Calculations on monoclinic Bi₂PtIn₂ [#15] (+3.6% biaxial strain in the (001) plane) with PET-OMat-S (machine-learned potential) yield an elastic strain energy of 13.49 meV/atom and a half-trace of the in-plane stress tensor (compression negative) of 2.172 GPa.

Calculations on rhombohedral Co₄NbTa [#166] (+4.5% biaxial strain in the (0001) plane) with MACE-MPA-0 (machine-learned potential) yield an elastic strain energy of 49.55 meV/atom and a half-trace of the in-plane stress tensor (compression negative) of 13.22 GPa.

Calculations on trigonal SiC (silicon carbide) [#156] (+1.5% biaxial strain in the (0001) plane, other dimensions held) with DFT-PBEsol yield an elastic strain energy of 8.232 meV/atom and a half-trace of the in-plane stress tensor (compression negative) of 8.557 GPa.

With Stillinger-Weber (force field), we obtain for hexagonal Zn₂SSe [#186] (+3% biaxial strain in the (0001) plane, other dimensions held) an elastic strain energy of 20.41 meV/atom and a half-trace of the in-plane stress tensor (compression negative) of 4.901 GPa.

With GFN1-xTB (tight binding), we obtain for trigonal AlGa₂PAs₂ [#156] (+1.5% biaxial strain in the (11-20) plane) an elastic strain energy of 3.688 meV/atom and a half-trace of the in-plane stress tensor (compression negative) of 1.740 GPa.

With PET-MAD-S 1.6 (machine-learned potential), we obtain for hexagonal Zr₅HfN₆ [#187] (+2.4% biaxial strain in the (10-10) plane) an elastic strain energy of 23.00 meV/atom and a half-trace of the in-plane stress tensor (compression negative) of 12.32 GPa.

With EAM (force field), we obtain for Nb [Im-3m] (+1.5% biaxial strain in the (001) plane, other dimensions held) an elastic strain energy of 8.493 meV/atom and a half-trace of the in-plane stress tensor (compression negative) of 4.780 GPa.

Calculations on monoclinic Sn₂CuAg₅ [#6] (+1.6% biaxial strain in the (001) plane) with PET-MAD-S 1.6 (machine-learned potential) yield an elastic strain energy of 2.343 meV/atom and a half-trace of the in-plane stress tensor (compression negative) of 1.316 GPa.

With MACE-MPA-0+D3(BJ) (machine-learned potential), we obtain for rhombohedral AlGaIn₂O₆ [#146] (+3% uniaxial strain along [0001]) an elastic strain energy of 6.286 meV/atom and a uniaxial stress σ (positive in tension) of 6.232 GPa.

Calculations on monoclinic Mo₂WN₃ [#12] (+2.25% shear strain between [001] and [010]) with MACE-MPA-0 (machine-learned potential) yield an elastic strain energy of 3.177 meV/atom and a shearing stress (τ) of 4.545 GPa.

Calculations on orthorhombic Zr₂SrBaO₆ [#25] (-3% uniaxial strain along [001]) with rigid-ion Morse (force field) (remark: doubtful) yield an elastic strain energy of 16.91 meV/atom and a uniaxial stress σ (positive in tension) of -13.09 GPa.

With MACE-MPA-0 (machine-learned potential), we obtain for a 2D sheet of In₈Te₂Se₅S (-1.5% uniaxial strain in its plane, at right angles to a shortest lattice vector) an elastic strain energy of 1.168 meV/atom and an in-plane uniaxial stress (+ tensile, − compressive) of -0.671 N/m.